First-principles data

crystal	space group	system	measured	functional	remark	result
Mg2CdHgTe4	I-4	Bi substituting for Te, 1 in 16	-	PBEsol	-	energy of substitution 1.97 eV
lithium niobite (LiNbO2)	-	point defect Zn_Li, 1 in 8	-	TM	doubtful: it includes the strain energy of another functional's geometry	energy of substitution 4.49 eV
Al1 Cu6 Ti1	Pmm2, no. 25	point defect Si_Al, 1 in 4	-	PBEsol	-	average DOS within approximately ±0.4 eV of the Fermi level 0.475 states/eV per atom
Fe8Al2Si	C2/m	(001) surface, 5.3 Å film	-	HSE06	-	magnetic moment per atom 1.99 Bohr magnetons per atom
NbVMn2	P4/mmm	-	-	LDA	doubtful	mean Fermi speed 3.794 10⁵ m/s
K1 La1 O6 Zr2	I-42m, no. 121	-	-	MACE-MPA-0 (machine-learned potential)	-	highest phonon frequency at q = 0 for the cell used in the calculation 724.5 1/cm
CsK2Br3	I4/mmm	-	-	r2SCAN+D4	-	volume per atom 40.6 Å³ per atom
Ge2 La1 Ni1 Ru1	I-4m2, no. 119	-	-	r2SCAN+rVV10	-	computed E_g 0.00 eV
Sc3Pt2Sn3	P-62m	-	-	SOGGA	-	average DOS within approximately ±0.2 eV of the Fermi level 0.474 states/eV per atom
γ-H4NI	-	-	H4NI (8-coordinate, Pm-3m): bulk modulus 18.8 GPa (8-coordinate polymorph)	LDA	-	bulk modulus B 17 GPa
Ge1 Ta1 Ti1	P31m, no. 157	point defect Zr_Ti, 1 in 9	-	BEEF-vdW	-	energy of substitution 0.59 eV
Cd2 Mg2 S3 Te1	R3m, no. 160	neutral point defect v_Te, 32-atom cell	-	r²SCAN	-	mean radial shift ⟨Δr⟩ of the defect's first neighbours (negative if inward) -0.267 Å; maximum atomic displacement in the host lattice 0.441 Å